the sublimation Cu2(C10H17N2)2(s) → Cu2(C10H17N2)2(g) (C10H17N2 has SMILES CC1(C)CC2CC(C)(C)[N-]C2=N1), molecular crystal, space group Pbca, 4 formula units per primitive cell by r2SCAN-D4//rev-vdW-DF2 (remark: the same calculation in rev-vdW-DF2 missed its lab check on differences between like compounds) => sublimation energy excluding zero-point and thermal contributions 143.4 kJ mol⁻¹, molar enthalpy of sublimation at T = 298 K 140.9 kJ mol⁻¹, D4 dispersion contribution to the static sublimation energy 92.4 kJ mol⁻¹
clean Si(001)-2x1, reaction SiH4(g) → SiH3* + H* (dissociative adsorption) at the two atoms of one dimer (bare Si and bare Si), slab model with a 2.36 nm² lateral cell by r2SCAN+rVV10 (remark: not checked against measurements) => adsorption energy before reaction (negative if bound) -0.41 eV, reaction energy with the separated reactants as the zero of energy, to the product -2.22 eV
α-Al2O3 (space group R-3c), Cl on O's site next to F on O's site, charge 0, atom: Al with 2 O at 1.80 to 1.86 Å, 1 F at 1.88 Å and 1 Cl at 2.23 Å, 1.3 Å from the defect by r2SCAN ΔSCF (remark: such values missed their lab check, which had only other elements) => Al 2p XPS chemical shift relative to the defect-free host -0.96 eV, Al 2p initial-state CLS vs. defect-free bulk -0.42 eV, ΔE_B(Al 2p) due to final-state effects (vs. the pristine host) -0.54 eV
amorphous InGaZnO4 quenched at 270 K/ps, Zn atom (bonded to 4 O at 1.91 to 2.06 Å), melt-quench model no. 8, without defects by LAK on r2SCAN geometries (remark: such values missed their lab check; a learned potential made the glass) => nuclear quadrupole coupling constant C_Q of ⁶⁷Zn -23.2 MHz
Ge-doped monoclinic ZrO2 (P21/c) with 6.25% of cation sites substituted, on a (111) polar-phase template at -1% epitaxial strain, in its own energetically favored orientation, one Zr30Ge2O64 quasirandom configuration by GGA-PBEsol (remark: not checked against measurements; the monoclinic phase is strongly distorted) => energy referenced to the polar Pca21 film -7.5 meV per formula unit
Nb(110) with 3.3 F per nm² on its terrace, etch step *NbF2 + *F → NbF3(g) (the Nb is an adatom, and takes F from the terrace), 1.23 nm² cell by r2SCAN+rVV10 => zero-point energy correction to the barrier height -0.02 eV
appearance of Bi⁺ from gas-phase BiH under electron impact (co-products: H + 2 e⁻) by PBE0-D3(BJ)//ωB97X-D3(BJ) (remark: not checked against measurements; an atom's spin-orbit lowering may be too small) => thermochemical threshold E_th(0 K) 9.54 eV
bare W(110), HfI4 adsorbed on a full inhibitor layer of trimethoxy(propyl)silane (bound by Si(nPr)(OMe)3 → SiC5H13O2* + CH2O* + ½ H2; 2.0 per nm²), 1.48 nm² cell, gas at 10 Pa by transition-state theory on optB88-vdW//r2SCAN+rVV10 (remark: not checked against measurements; with estimated vibrations) => common logarithm of the fraction of sites occupied by the intact molecule at equilibrium at 250 °C, disregarding reactions -6.1
surface-fluorinated monoclinic HfO2(-111) (F coverage: 18.3 atoms/nm²), top Hf atom (originally bonded to already come out onto the surface, 6.3 Å from its site, and has 6 F) carrying 3 Me2amd (the surface has 3 F fewer; Me2amd = N,N'-dimethylacetamidinate), for a reconstructed variant of the surface, lateral cell area 1.31 nm² by r2SCAN+rVV10 (remark: the surface has many rebuilt forms, and lower ones may exist; the surface is metastable, as it has a lower form) => q_Bader(Hf) 2.65 e, total Bader charge of the ligands -1.61 e, Δz(Hf), outward positive 0.07 Å, d_min(Hf–surface) 2.18 Å, N_b(Hf–surface), remaining 2
clean AlN(10-10), reaction AlCl3(g) → AlCl2* + Cl* (dissociative adsorption; AlCl2 goes to the N atom and Cl to the Al atom) at two bonded surface atoms (bare Al and bare N), 1.23 nm² cell by r2SCAN+rVV10 => R(Al-N) in the transition-state geometry, new bond 1.92 Å, R(Cl-Al) in the transition-state geometry, new bond 2.15 Å, R(Al-Cl) in the transition-state geometry, bond broken 3.06 Å, lower-bound estimate of the transition structure's imaginary frequency 40 cm-1
Hf adatom on Ru(0001) by GGA-PBEsol (remark: the same calculation in r2SCAN+rVV10 missed its lab check on barriers) => hopping barrier along the easiest diffusion direction 0.386 eV
amorphous In-Ga oxide (In:Ga = 3:1), In atom (bonded to 5 O at 2.03 to 2.31 Å), defect-free, quenched sample 2 by HSE06 on r2SCAN geometries (remark: such values missed their lab check, which had only other elements; a learned potential made the glass) => ¹¹⁵In C_Q 228 MHz
gas-phase dissociative electron attachment e⁻ + AsMe2(iPr) → AsMe2⁻ + iPr by B2GP-PLYP-D3(BJ)//ωB97X-D3(BJ) (remark: not checked against measurements) => thermochemical threshold E_th(0 K) 1.90 eV
Si(001)-supported HfO2/SiO2 containing La dopants, Si dangling bond (backed by three Si) (charge +1; 1.0 Å into the Si from the Si/SiO2 interface at the channel's upper face; nearest its centre are Si at 0.0 Å, Si at 2.3 Å and Si at 2.3 Å) in a stack by PBEsol on HSE06 geometries (remark: atoms' shifts narrowly missed their lab check; one small model of the interface) => initial-state shift in the 2p binding energy of one silicon atom caused by the defect centered 4.1 Å away 0.25 eV, initial-state shift in the 2p binding energy of one silicon atom caused by the defect centered 4.2 Å away 0.16 eV
bare Rh(111) surface, ordered monolayer of the thiol C4H10S (R-SH → RS* + ½ H2, R = butyl), molecular coverage 4.6 nm⁻², 2 per periodic cell by r2SCAN+rVV10 on rev-vdW-DF2 geometries (remark: not checked against measurements) => energy of reaction per attached molecule starting from the unfunctionalised substrate and the gas (negative if downhill) -2.38 eV, work function of the bare surface 5.25 eV
amorphous GeS2, reaction Ge-S + HF → Ge-F + H-S of one molecule with one Ge-S bond, at one 2.27 Å bond picked as typical, with the attacked Ge bonded to 4 S, and the leaving S to 2 Ge at an angle of 82° to the bond by r2SCAN on r2SCAN+rVV10 geometries (remark: barely checked against measurements; a learned potential made the glass; probably about 0.2 eV too low, to judge by coupled cluster on molecules) => transition state energy E_TS (referenced to the free gas and pristine glass) 1.08 eV, activation energy E_a from the lowest-energy pre-reaction state at the bond 1.25 eV
rutile TiO2 codoped with 1 Al_Ti and 1 Ta_Ti per 8 f.u., most stable configuration found, fully relaxed cell, monoclinic Cm, parent rutile axes with a ≤ b, monodomain, constant strain, T = 0 K by r2SCAN+rVV10 with PBEsol's Born charges and ε∞ (remark: this method missed its lab check; the cell is polar, so this may be a frozen ferroelectric's response; undoped rutile TiO2 comes out much too soft) => avg. static dielectric constant κ 107, static relative permittivity along the a axis 114, static permittivity ε_b 114, total (ionic + electronic) dielectric constant in the c direction 91.4
tricarbonyl(2,3-dimethylbutadiene)ruthenium adsorbed on Mo(110), with half a layer of O in threefold hollows (2×1), coverage 0.89 per nm², intact by vdW-DF2 (remark: not checked against measurements; at best metastable, as a reacted form is lower in r2SCAN+rVV10) => adsorption energy (negative if bound) -0.12 eV
Si3H8* + Cl* → SiH3SiH2SiH2* + HCl* on the Si-terminated C49-TiSi2(021) surface (lattice parameters a < c < b) by harmonic transition-state theory on r2SCAN+rVV10//rev-vdW-DF2 (remark: the same calculation in rev-vdW-DF2 missed its lab check on barriers) => log10 of the reverse reaction rate per site in s⁻¹ at unit coverages and 300 °C 1.9
reaction TaCp(CO)4(g) + 3 Al(CH3)3(g) + 28/11 H2(g) → Al3Ta(s) + CpH(g) + 27/22 C2H4(g) + 4 CO(g) + 72/11 CH4(g) by CCSD(T) with measured sublimation enthalpies and rev-vdW-DF2's formation energy of the solid => Δ_rH(298 K) -1.54 eV
a-BN (sp²), one NH3 molecule, diffusion bottleneck of a single cell, in an B9N9 ring, centered 2.48 Å from the closest atom of the guest-free glass, closest contact d(H–N) = 1.96 Å by PBE0-D3(BJ) on r2SCAN+rVV10 geometries (remark: not checked against measurements; the glass is a bond-switching model; for the intact gas, which may also react with the glass; the barrier is only a lower bound for its path; one of the path's saddles is unconfirmed, so the barrier may be too low; a lower path may be missing) => E_TS − E_gas for permeation (TS: highest point of the easiest path through the glass, gas: free-gas reference state) 0.54 eV
amorphous multicomponent oxide with In, Ga and Zn cations in a mole ratio of 5:1:6, O atom (bonded to 2 In and 2 Zn; 3.21 Å from the defect) at interstitial H (charge +1; as a hydroxyl; nearest metals Zn at 2.6 Å, Ga at 2.7 Å, Zn at 2.8 Å, Zn at 2.8 Å and In at 2.9 Å) by r²SCAN (remark: not checked against measurements; a learned potential made the glass; without the cell's charged background, about 0.2 eV higher per unit of positive charge; with the core hole its sign may differ) => initial-state O 1s binding energy relative to the average for oxygen in the defect-free film 0.31 eV, initial-state ΔBE(O 1s) vs. the same atom without the defect 0.03 eV
the reaction CH3N(CH)CH2* → CH3NCH* + CH2* on Al/Ir-terminated IrAl(110) by RPBE//rev-vdW-DF2 (remark: not checked against measurements) => surface reaction energy ΔE, each adsorbate in its own cell 0.44 eV
monoclinic (P21/c) ZrO2 with Gd on 6.25% of the cation sites, Sc on 6.25% of the cation sites and compensating vacancies on 3.12% of the O sites, stress-free, one quasi-random Zr28Gd2Sc2O62 cell by LDA (remark: not checked against measurements; a more distorted form of the stress-free polar phase is lower) => energy difference from the polar Pca2_1 phase, E − E(Pca2_1) -25.7 meV per formula unit
neutral As atom interacting with a neutral W atom in vacuum, lowest-energy electronic solution found, vs. two non-interacting atoms by scalar-relativistic MP2 (remark: not checked against measurements; lacks spin-orbit coupling, which matters here) => interatomic potential energy U(r) at r = 1 Å 184.9 eV, interatomic potential energy U(r) at r = 1.1 Å 116.9 eV, interatomic potential energy U(r) at r = 1.3 Å 47.31 eV, interatomic potential energy U(r) at r = 1.4 Å 29.33 eV, interatomic potential energy U(r) at r = 1.5 Å 17.00 eV, interatomic potential energy U(r) at r = 1.6 Å 8.795 eV
Σ17 (410)[001] symmetric tilt grain boundary in CsCl-type RhAl by r²SCAN (remark: not checked against measurements) => grain boundary energy 1.532 J/m², V_exc per unit area 0.43 Å
CH2NH2* dissociation to CHNH2* + H* over ε-TaN(10-11) with N termination by RPBE//rev-vdW-DF2 => E_TS − E_IS, with the adsorbed reactant as initial state 0.84 eV
a free-standing (110) film of 10 cation layers cut from rock salt (Fm-3m) MgO, 2×2 cell, with 5 HF taken up on each face per 50 Å² cell by PBEsol on r2SCAN+rVV10 geometries (remark: not checked against measurements) => surface energy (mean of both faces, relative to the crystal and free HF at 0 K) -1.60 J/m², energy relative to the bulk rock salt (Fm-3m) phase and free HF at 0 K -247.0 meV per cation, ΔE_ads per HF vs. the bare slab (exothermic if negative) -2.452 eV
Si interstitial in a-W4N, relaxation started from the biggest holes in the network, averaged over sites by r²SCAN (remark: a learned potential made the glass) => net Bader charge on Si at the saddle point of the lowest-barrier jump 0.52 e, Bader volume of Si at the transition state of the easiest hop 11.0 Å³, local moment on the Si atom at the top of the lowest migration barrier 0.0 μ_B, minimum Si–neighbour separation at the saddle point of the most facile hop 1.92 Å
amorphous Si3N4 with surface densities of 4.3 NH2 and 4.3 NH per nm², MoO2Cl2 adsorbed on a full inhibitor layer of benzotriazole (bound by benzotriazole + NH2* → C6H4N3* + NH3; 3.4 per nm²), 1.16 nm² of surface per supercell by ωB97M-V//r2SCAN+rVV10 (remark: not checked against measurements; one patch of a glass that a learned potential made; the slab has a lower form) => adsorption energy for molecular (undissociated) adsorption, negative if favourable -0.88 eV
yttrium-doped wurtzite Al0.67Sc0.33N (16.7% of cation sites), σ = 0, Al24Sc16Y8N48 SQS (one configuration), lowest path found for P reversal of 48 f.u., no constraint on the path by LDA (remark: not checked against measurements) => switching barrier E_b 38.5 meV per formula unit
amorphous indium gallium oxide with an atomic In:Ga ratio of 1:2, O vacancy holding one H (charge 0; as H on metal; the missing O was bonded to 2 In and 1 Ga; nearest metals In at 1.8 Å, Ga at 1.9 Å, In at 2.4 Å, Ga at 3.2 Å and Ga at 3.3 Å) by HSE06 on r2SCAN geometries (remark: not checked against measurements; a learned potential made the glass; it may ionize in a larger cell; this form is never the stable one in HSE06) => rms width of the whole ESR spectrum from In, Ga and H hyperfine coupling 166.4 mT, rms width of the whole ESR spectrum from In, Ga and H hyperfine coupling with the dominant nucleus omitted 124.1 mT, unpaired-spin participation ratio relative to the cell size (about 180 atoms) 0.039